First-principles data

GGA-PBEsol run on trigonal In3GaAs2Sb2 [P3m1, trigonal], Ge-on-Ga substitution (GeGa), substitution level 1/4 finished: calculated E_LUMO − E_HOMO = 0.000 eV
GGA-PBE run on orthorhombic Cd3HgSe2Te2 [Pmm2, orthorhombic], As-on-Te substitution (AsTe) (next to 4 Cd), doped with 12.5% arsenic and biaxially strained by -1% in the (001) plane (tetragonal {001}) (remark: doubtful: it relaxed to a cell whose proportions differ from the given one's by over 8%) finished: calculated E_LUMO − E_HOMO = 0.000 eV
optB86b-vdW run on trigonal tin germanide (Sn3Ge5) [P3m1, trigonal], neutral antisite Sn on the Ge sublattice (SnGe) (site 4 of 5), calculated in a cell of 32 atoms finished: calculated E_LUMO − E_HOMO = 0.000 eV
PBE+D3(BJ) run on Mo4S7Se [Pm], neutral S vacancy (site 5 of 7), 24-atom cell finished: calculated E_LUMO − E_HOMO = 0.167 eV
HSE06@PBE run on monoclinic zinc tungstate [P2/c, monoclinic], neutral F interstitial (F_i), calculated in a cell of 24 atoms finished: calculated E_LUMO − E_HOMO = 2.842 eV, net magnetic moment of the simulation cell (spin only) = 1 μB, highest spin magnetic moment among all atomic sites = 0.417 μB
PBE0 run on monoclinic lead zirconium titanium oxide (Pb3ZrTi2O9) [Pm, monoclinic], neutral Pb vacancy (VPb) (8-fold site), calculated in a cell of 30 atoms finished: calculated E_LUMO − E_HOMO = 2.629 eV
rev-vdW-DF2 run on trigonal Ge2As2Te5 [P-3m1, trigonal], Si-on-As substitution (SiAs), x_Si = 12.5% finished: calculated E_LUMO − E_HOMO = 0.000 eV
HSE06@PBE run on beta-gallium(III) oxide, N-on-O substitution (NO) (site 3 of 3), x_N = 8.33% finished: calculated E_LUMO − E_HOMO = 2.909 eV, net magnetic moment of the simulation cell (spin only) = 1 μB, highest spin magnetic moment among all atomic sites = 0.299 μB